First-principles data

DFT-PBE predicts that ordered Sn0.25Si0.75C (space group P-43m, cubic) has a static εr of 11.6.
DFT-r2SCAN predicts that LN (LiNbO3) (space group C2/c, monoclinic) has a static εr of 20.2. In experiments on LiNbO3 (R3c), the static permittivity is 28 (single crystal, along polar axis).